Crystal & Case & Theory & Remark & Result \\
\hline
low-cristobalite SiO$_{2}$(101) with 4.9 single silanol groups per square nanometre & reaction O-WCl4* + GeH4 → O-WHCl3* + GeH3Cl (ligand swap with a co-reactant; following O-H* + WCl5 → O-WCl4* + HCl; the grafted W is bonded to one O and one OH of the surface), lateral cell area of 1.63 nm² & transition-state theory on HSE06-D3(BJ)//r2SCAN+rVV10 & not checked against measurements & log10 of the rate of crossing the barrier in s⁻¹ (from the gas at 1 Torr, per free site, 100 °C) -4.4; log10 of the rate of crossing the barrier in s⁻¹ (from the gas at 1 Torr, per free site, 200 °C) -2.8; log10 of the rate of crossing the barrier in s⁻¹ (from the gas at 1 Torr, per free site, 300 °C) -1.8; log10 of the rate of crossing the barrier in s⁻¹ (from the gas at 1 Torr, per free site, 400 °C) -1.0; log10 of the rate constant of crossing the barrier in s⁻¹ (from the adsorbed state, 100 °C) -0.2; log10 of the rate constant of crossing the barrier in s⁻¹ (from the adsorbed state, 200 °C) 2.5 \\
Si(100)-(2×1):F with one F per dimer atom & etch step (*Si)2(*SiF)Si• + NF3(g) → (*Si)2(*SiF)SiF + NF2(g) (the dangling bond taking F from NF3), 1.18 nm² slab model & transition-state theory on rev-vdW-DF2//r2SCAN+rVV10 & r2SCAN+rVV10 missed its lab check on barriers; semilocal DFT tends to lower or remove radicals' barriers & log10 of the rate of crossing the barrier in s⁻¹ (from the gas at 1 Torr, per free site, 25 °C) 4.4; log10 of the rate of crossing the barrier in s⁻¹ (from the gas at 1 Torr, per free site, 250 °C) 3.8; log10 of the rate of crossing the barrier in s⁻¹ (from the gas at 1 Torr, per free site, 600 °C) 3.7 \\